Calculated properties

Task: estimate the r2SCAN+rVV10 result for tantalum chromium carbide (TaCrC2) in P-6m2 (at 5 GPa).
Answer: density of states within about 0.2 eV of the Fermi level 0.631 states/eV per atom and mean Fermi velocity 3.703 10⁵ m/s

Q: What does revTPSS give for strontium bismuth niobium oxide (Sr2BiNbO6) in P4/mmm?
A: The density of states within about 0.2 eV of the Fermi level is 0.130 states/eV per atom.

Task: estimate the r2SCAN+D3(BJ)-ATM result for Pt3S2Se4 in P3m1 (biaxially strained by +1.5% in the (0001) plane) (remark: doubtful: it relaxed to a cell whose proportions differ from the given one's by over 8%).
Answer: density of states within about 0.2 eV of the Fermi level 0.059 states/eV per atom, energy relative to the unstrained cell 5.103 meV/atom and mean in-plane stress, positive in tension 2.619 GPa

Q: What does TPSS give for hexagonal YFeO3 in P63/mmc (spin polarization neglected)?
A: The density of states within about 0.2 eV of the Fermi level is 1.244 states/eV per atom.

Q: What does SCAN give for VTiSi2 in P21/m?
A: The density of states within about 0.2 eV of the Fermi level is 0.618 states/eV per atom.

Q: What does DFT-PBE give for Pb2TiTaO6 in P4/mmm (+0.5% uniaxial strain along [100])?
A: The density of states within about 0.2 eV of the Fermi level is 0.304 states/eV per atom, the spin polarisation near the Fermi level is 29.14 %, the energy relative to the unstrained cell is 0.264 meV/atom and the uniaxial stress, positive in tension is 1.263 GPa.

Task: estimate the DFT-PBEsol result for lead nickel oxide (PbNi2O3) in Cmmm.
Answer: density of states within about 0.2 eV of the Fermi level 0.651 states/eV per atom, spin polarisation near the Fermi level -29.82 % and largest spin moment on one atom 0.224 μB

Task: estimate the DFT (r2SCAN) result for Co2CuPtAl4 in P1.
Answer: density of states within about 0.2 eV of the Fermi level 0.649 states/eV per atom